{"compound": "AgAuZrMg", "space_group": "F-43m", "method": "RPA@r2SCAN", "E_f [eV/atom]": -0.37}
{"compound": "Au3VSe4", "space_group": "P-43m", "method": "HSE06", "E_f [eV/atom]": -0.32}
{"compound": "GaAu2TiLa", "space_group": "I-4m2", "method": "r²SCAN", "E_f [eV/atom]": -0.63}
{"compound": "Zr2BTe", "space_group": "R-3m", "method": "LDA", "E_f [eV/atom]": -0.81}
{"compound": "AuLaSi", "space_group": "Pmma", "method": "r²SCAN", "E_f [eV/atom]": -0.83}
{"compound": "C15 V2Ta", "space_group": "Fd-3m", "method": "RPA@r2SCAN", "E_f [eV/atom]": -0.10}
{"compound": "CuFr5O2Po", "space_group": "P4/mmm", "method": "r2SCAN+rVV10", "E_f [eV/atom]": -1.12}
{"compound": "ordered BaLaCuS2Te0.5Se0.5", "space_group": "Amm2", "method": "PET-MAD-S 1.6 (machine-learned potential)", "E_f [eV/atom]": -1.91}
{"compound": "YZnPO", "space_group": "P4/nmm", "method": "r²SCAN", "E_f [eV/atom]": -2.08}
{"compound": "InZnScLu", "space_group": "I4/mmm", "method": "HSE06", "E_f [eV/atom]": -0.44}
{"compound": "CaInO2Cl", "space_group": "C2/m", "method": "PBEsol", "E_f [eV/atom]": -2.16}
{"compound": "Ag2HgSnS3Se", "space_group": "Cm", "method": "HSE06", "E_f [eV/atom]": -0.33}
{"compound": "Pb4SrS5", "space_group": "Immm", "method": "r²SCAN", "E_f [eV/atom]": -1.05}
{"compound": "AgBa2NaBr6", "space_group": "R3", "method": "mBEEF", "remark": "doubtful: it includes the strain energy of another functional's geometry", "E_f [eV/atom]": -1.99}
{"compound": "ordered Pb2AsCl0.5Br0.5", "space_group": "P2/m", "method": "r2SCAN+rVV10+SOC", "E_f [eV/atom]": -0.51}
{"compound": "AlZn2Rh", "space_group": "I-4m2", "method": "r²SCAN", "E_f [eV/atom]": -0.50}
{"compound": "Hg4STe3", "space_group": "P3m1", "method": "PBEsol", "E_f [eV/atom]": -0.12}
{"compound": "ordered GeS1.5Se0.5", "space_group": "Pm", "method": "r2SCAN+rVV10", "E_f [eV/atom]": -0.30}
{"compound": "KGeH3 (germylpotassium)", "space_group": "P21/m", "method": "LDA", "E_f [eV/atom]": -0.25}
{"compound": "CaMgLaAg", "space_group": "F-43m", "method": "HSE06", "remark": "doubtful: it includes the strain energy of another functional's geometry", "E_f [eV/atom]": -0.18}
{"compound": "ZnTi3N2", "space_group": "P63/mmc", "method": "PET-MAD-S 1.6 (machine-learned potential)", "E_f [eV/atom]": -1.45}
{"compound": "ordered Mg0.375Hg0.125Zn0.5S", "space_group": "P3m1", "method": "PET-MAD-S 1.6 (machine-learned potential)", "E_f [eV/atom]": -1.14}
{"compound": "HfK2H6", "space_group": "P-62m", "method": "MS2", "E_f [eV/atom]": -0.43}
{"compound": "ScNa2CsP2O8", "space_group": "P-3m1", "method": "PBEsol", "E_f [eV/atom]": -2.57}
{"compound": "PtPdSrBaH8", "space_group": "Cm", "method": "PBEsol", "E_f [eV/atom]": -0.51}
{"compound": "AlIn2NAs2", "space_group": "P3m1", "method": "PBEsol", "E_f [eV/atom]": -0.16}
{"compound": "Sn4AuPd", "space_group": "P4/mmm", "method": "r²SCAN", "E_f [eV/atom]": -0.18}
{"compound": "Ba3Ca", "space_group": "Pmm2", "method": "PET-OMAD-S (machine-learned potential)", "E_f [eV/atom]": 0.02}
{"compound": "In5MgO8", "space_group": "F-43m", "method": "BLYP", "remark": "doubtful: it includes the strain energy of another functional's geometry", "E_f [eV/atom]": -1.69}
{"compound": "CdMnCl2", "space_group": "C2/m", "method": "r²SCAN", "E_f [eV/atom]": -1.05}
{"compound": "PN2F5", "space_group": "Immm", "method": "rVV10", "E_f [eV/atom]": -1.84}
{"compound": "ordered Cd0.5Hg0.5Se0.5Te0.5", "space_group": "I212121", "method": "PBEsol", "E_f [eV/atom]": -0.31}